Relaxed structures from a DFT study of the reaction O-H* + InMe2(dmp) → O-InMe(dmp)* + CH4 (first ligand exchange; dmp = 3-dimethylaminopropyl) on amorphous InGaZnO4 with 6.9 OH per nm²

They can include metastable forms, forms that only their symmetry keeps from distorting, and reference structures, such as a clean host or a free molecule. Many lattices were held, and may come from another functional. Learned potentials proposed many of the starting structures, and made any amorphous part.

A slab (6 C, 12 Ga, 28 H, 13 In, 1 N, 55 O and 12 Zn atoms), relaxed in r2SCAN+rVV10 with the first 49 atoms held:
127
Lattice="10.829 0 0 0.3179 10.7511 0 0 0 30" pbc="T T F"
H 6.159 1.301 6.038
H 9.985 6.903 6
O 6.706 1.677 6.732
H 1.832 8.44 6.737
O 10.09 6.826 6.95
O 8.868 9.608 7.05
H 6.772 5.285 7.134
O 2.513 8.651 7.381
H 3.297 10.146 7.561
Zn 3.717 7.121 7.902
Zn 6.086 3.032 8.03
O 6.423 4.947 7.963
O 2.601 5.678 8.016
In 7.698 0.346 8.124
Zn 0.766 6.134 8.088
Ga 9.493 8.29 8.071
O 3.888 10.652 8.162
O 5.386 7.717 8.442
O 4.489 2.702 9.114
O 0.259 7.92 9.051
O 1.716 3.176 9.243
Zn 1.709 9.127 9.236
Ga 4.83 9.322 9.173
O 7.258 2.042 9.269
In 2.622 1.39 9.402
H 9.552 5.044 9.396
O 10.501 5.272 9.447
O 8.415 7.617 9.45
O 6.345 10.305 9.376
In 3.377 4.463 9.578
In 6.727 6.307 9.645
O 9.246 10.39 9.787
O 0.994 0.127 9.881
O 3.435 8.628 10.243
In 5.629 1.426 10.6
O 8.09 4.944 10.619
O 4.987 5.459 10.582
Ga 10.218 0.599 10.681
O 9.913 2.411 10.734
Zn 8.079 2.971 10.749
In 10.23 7.105 10.838
In 7.68 9.351 10.783
In 0.573 3.853 10.89
O 3.678 0.929 11.12
O 2.184 5.177 11.183
Zn 4.381 7.154 11.381
O 6.286 7.765 11.385
O 6.467 2.804 11.964
Zn 2.419 8.978 11.968
O 0.565 8.509 11.882
O 6.58 0.068 11.985
O 1.535 2.316 12.092
O 10.397 5.539 12.212
Zn 5.667 4.575 12.297
Ga 8.674 4.974 12.443
O 9.95 0.349 12.533
O 8.767 8.318 12.455
Ga 2.895 1.194 12.874
O 3.302 7.323 12.911
Ga 7.113 7.543 13.086
Ga 10.283 9.339 13.098
O 8.899 3.29 13.21
O 7.173 5.71 13.226
In 2.284 5.439 13.272
O 3.036 10.109 13.341
In 10.767 2.186 13.452
In 6.55 1.261 13.611
O 4.253 4.619 13.663
O 4.456 1.641 13.898
O 6.012 8.471 14.228
Zn 4.102 8.617 14.162
O 0.938 4.066 14.412
O 1.649 1.371 14.496
Ga 4.719 3.246 14.77
O 1.252 6.619 14.812
O 10.821 9.627 14.848
O 6.597 2.941 15.032
Ga 8.402 3.359 15.02
O 7.438 0.038 15.096
Zn 1.909 10.322 15.211
H 1.807 7.284 15.276
O 9.749 2.12 15.468
O 8.422 7.911 15.507
O 9.112 4.959 15.557
Ga 7.058 9.165 15.598
Ga 0.213 5.288 15.711
O 2.897 8.681 15.736
Zn 9.249 0.311 15.755
In 1.451 2.593 16.15
O 3.611 3.253 16.29
Zn 10.309 8.41 16.255
Ga 8.484 6.383 16.564
H 3.323 8.709 16.601
H 3.522 4.144 16.655
O 1.424 0.668 17.048
O 10.33 6.668 17.038
O 0.938 4.311 17.149
O 6.14 9.012 17.172
O 9.982 10.035 17.386
H 0.643 0.408 17.558
H 2.748 6.83 17.629
H 5.986 9.851 17.615
O 7.102 6.147 17.681
H 6.637 6.996 17.75
H 9.304 9.952 18.063
H 2.92 2.792 18.736
H 4.036 4.73 18.731
C 2.4 6.982 18.659
In 0.695 5.639 18.834
H 2.113 8.033 18.752
H 8.899 5.224 19.449
H 4.465 7.047 19.368
C 3.5 6.6 19.646
C 3.716 5.091 19.715
C 2.618 2.932 19.775
H 1.659 2.432 19.932
C 9.824 4.957 19.966
H 9.875 3.868 20.051
N 2.488 4.357 20.074
H 3.374 2.452 20.417
H 4.527 4.84 20.42
H 3.269 6.988 20.645
H 9.797 5.385 20.97
C 2.156 4.536 21.487
H 1.242 3.985 21.717
H 1.981 5.591 21.707
H 2.967 4.172 22.137

A slab (6 C, 12 Ga, 28 H, 13 In, 1 N, 55 O and 12 Zn atoms), relaxed in r2SCAN+rVV10 with the first 49 atoms held:
127
Lattice="10.829 0 0 0.3179 10.7511 0 0 0 30" pbc="T T F"
H 6.159 1.301 6.038
H 9.985 6.903 6
O 6.706 1.677 6.732
H 1.832 8.44 6.737
O 10.09 6.826 6.95
O 8.868 9.609 7.05
H 6.772 5.285 7.134
O 2.513 8.651 7.381
H 3.297 10.146 7.561
Zn 3.717 7.121 7.902
Zn 6.086 3.032 8.03
O 6.423 4.947 7.963
O 2.601 5.678 8.016
In 7.698 0.346 8.124
Zn 0.766 6.134 8.088
Ga 9.493 8.29 8.071
O 3.888 10.652 8.162
O 5.386 7.717 8.442
O 4.489 2.702 9.114
O 0.259 7.92 9.051
O 1.716 3.176 9.243
Zn 1.709 9.127 9.236
Ga 4.83 9.322 9.173
O 7.258 2.042 9.269
In 2.622 1.39 9.402
H 9.552 5.044 9.396
O 10.501 5.272 9.447
O 8.415 7.617 9.45
O 6.345 10.305 9.376
In 3.377 4.463 9.578
In 6.727 6.307 9.645
O 9.246 10.39 9.787
O 0.994 0.127 9.881
O 3.435 8.629 10.243
In 5.629 1.426 10.6
O 8.09 4.944 10.619
O 4.987 5.459 10.582
Ga 10.218 0.599 10.681
O 9.913 2.411 10.734
Zn 8.079 2.971 10.749
In 10.23 7.105 10.838
In 7.68 9.351 10.783
In 0.573 3.853 10.89
O 3.678 0.929 11.12
O 2.184 5.177 11.183
Zn 4.381 7.155 11.381
O 6.287 7.765 11.385
O 6.467 2.804 11.964
Zn 2.419 8.978 11.968
O 0.567 8.513 11.883
O 6.57 0.071 11.99
O 1.527 2.355 12.182
O 10.408 5.542 12.22
Zn 5.661 4.564 12.318
Ga 8.678 4.982 12.439
O 8.77 8.308 12.426
O 9.95 0.347 12.525
Ga 2.904 1.221 12.863
O 3.289 7.333 12.903
Ga 7.126 7.543 13.097
Ga 10.257 9.338 13.078
O 8.902 3.301 13.195
O 7.178 5.711 13.228
In 2.312 5.429 13.285
O 3.064 10.124 13.312
In 10.725 2.166 13.506
In 6.482 1.277 13.614
O 4.257 4.619 13.672
O 4.402 1.703 13.918
O 5.994 8.485 14.194
Zn 4.107 8.581 14.161
O 0.98 4.078 14.504
O 1.535 1.278 14.573
O 10.811 9.623 14.82
Ga 4.703 3.3 14.88
O 1.343 6.591 14.864
O 6.578 2.96 15.018
Ga 8.369 3.365 15.002
Zn 1.902 10.192 14.995
O 7.387 0.055 15.085
H 1.887 7.241 15.354
O 8.385 7.934 15.382
O 9.672 2.113 15.458
O 9.104 4.948 15.543
Ga 7.02 9.179 15.574
Zn 9.181 0.327 15.781
Ga 0.194 5.342 15.755
O 2.93 8.72 15.767
In 1.749 2.687 16.041
Zn 10.306 8.423 16.229
O 3.697 3.351 16.392
Ga 8.495 6.429 16.474
H 3.435 8.914 16.567
O 10.312 6.694 16.946
O 6.05 9.029 17.117
H 6.002 1.271 17.23
O 0.842 4.233 17.204
H 4.842 5.748 17.305
O 9.966 10.026 17.341
O 2.265 1.145 17.407
H 3.071 5.816 17.452
O 7.151 6.253 17.637
H 6.049 9.851 17.621
H 6.68 7.102 17.695
H 0.177 4.093 17.886
C 4.014 5.925 17.99
H 1.602 0.904 18.065
H 9.349 9.966 18.076
C 5.89 1.672 18.242
H 6.657 2.439 18.379
In 3.917 2.555 18.443
H 4.095 6.952 18.383
H 6.057 0.886 18.985
N 4.059 4.947 19.083
H 6.157 4.989 19.149
H 2.023 5.271 19.33
H 1.458 2.676 19.632
C 5.314 5.077 19.833
C 2.899 5.139 19.973
C 2.457 2.672 20.084
H 5.375 6.062 20.323
H 5.377 4.303 20.601
H 3.033 6.068 20.552
H 2.523 1.773 20.705
C 2.67 3.944 20.892
H 1.807 4.178 21.53
H 3.52 3.829 21.575

A slab (6 C, 12 Ga, 28 H, 13 In, 1 N, 55 O and 12 Zn atoms), relaxed in r2SCAN+rVV10 with the first 49 atoms held:
127
Lattice="10.829 0 0 0.3179 10.7511 0 0 0 30" pbc="T T F"
H 6.159 1.301 6.038
H 9.985 6.903 6
O 6.706 1.677 6.732
H 1.832 8.44 6.737
O 10.09 6.826 6.95
O 8.868 9.608 7.05
H 6.772 5.285 7.134
O 2.513 8.651 7.381
H 3.297 10.146 7.561
Zn 3.717 7.121 7.902
Zn 6.086 3.032 8.03
O 6.423 4.947 7.963
O 2.601 5.678 8.016
In 7.698 0.346 8.124
Zn 0.766 6.134 8.088
Ga 9.493 8.29 8.071
O 3.888 10.652 8.162
O 5.386 7.717 8.442
O 4.489 2.702 9.114
O 0.259 7.92 9.051
O 1.716 3.176 9.243
Zn 1.709 9.127 9.236
Ga 4.83 9.322 9.173
O 7.258 2.042 9.269
In 2.622 1.39 9.402
H 9.552 5.044 9.396
O 10.501 5.272 9.447
O 8.415 7.617 9.45
O 6.345 10.305 9.376
In 3.377 4.463 9.578
In 6.727 6.307 9.645
O 9.246 10.39 9.787
O 0.994 0.127 9.881
O 3.435 8.628 10.243
In 5.629 1.426 10.6
O 8.09 4.944 10.619
O 4.987 5.459 10.582
Ga 10.218 0.599 10.681
O 9.913 2.411 10.734
Zn 8.079 2.971 10.749
In 10.23 7.105 10.838
In 7.68 9.351 10.783
In 0.573 3.853 10.89
O 3.678 0.929 11.12
O 2.184 5.177 11.183
Zn 4.381 7.154 11.381
O 6.286 7.765 11.385
O 6.467 2.804 11.964
Zn 2.419 8.978 11.968
O 0.565 8.508 11.883
O 6.58 0.069 11.985
O 1.535 2.318 12.094
O 10.397 5.539 12.212
Zn 5.665 4.574 12.298
Ga 8.674 4.973 12.443
O 9.951 0.349 12.533
O 8.767 8.318 12.456
Ga 2.895 1.196 12.874
O 3.302 7.323 12.911
Ga 7.114 7.542 13.086
Ga 10.283 9.34 13.097
O 8.898 3.29 13.211
O 7.174 5.71 13.228
In 2.282 5.44 13.272
O 3.033 10.111 13.34
In 10.766 2.187 13.454
In 6.55 1.26 13.61
O 4.251 4.618 13.664
O 4.456 1.639 13.9
O 6.012 8.474 14.225
Zn 4.103 8.62 14.159
O 0.936 4.066 14.414
O 1.649 1.373 14.498
Ga 4.717 3.244 14.77
O 1.248 6.618 14.809
O 10.818 9.629 14.848
O 6.595 2.94 15.035
Ga 8.399 3.358 15.022
O 7.437 0.038 15.095
Zn 1.905 10.324 15.209
H 1.802 7.287 15.27
O 9.747 2.121 15.471
O 8.417 7.91 15.51
O 9.109 4.957 15.562
Ga 7.055 9.166 15.598
Ga 0.211 5.287 15.712
O 2.895 8.685 15.729
Zn 9.245 0.313 15.761
In 1.452 2.594 16.153
O 3.613 3.251 16.293
Zn 10.301 8.412 16.253
Ga 8.481 6.381 16.566
H 3.318 8.706 16.596
H 3.522 4.144 16.655
O 10.328 6.67 17.036
O 1.428 0.669 17.051
O 0.937 4.314 17.153
O 6.14 9.023 17.173
O 9.978 10.033 17.388
H 0.648 0.411 17.564
H 2.768 6.823 17.569
H 5.938 9.872 17.577
O 7.101 6.149 17.687
H 6.637 6.999 17.756
H 9.295 9.95 18.061
C 2.434 6.999 18.601
H 2.919 2.817 18.739
H 4.06 4.742 18.692
H 2.155 8.054 18.677
In 0.722 5.671 18.822
H 4.509 7.068 19.28
H 8.94 5.274 19.494
C 3.546 6.631 19.579
C 3.756 5.122 19.674
C 2.642 2.972 19.783
H 1.684 2.481 19.969
C 9.873 5.021 20.004
H 9.924 3.936 20.125
N 2.529 4.403 20.061
H 3.41 2.497 20.414
H 4.576 4.88 20.37
H 3.33 7.039 20.574
H 9.864 5.483 20.994
C 2.22 4.608 21.476
H 1.303 4.071 21.728
H 2.059 5.668 21.682
H 3.035 4.244 22.121
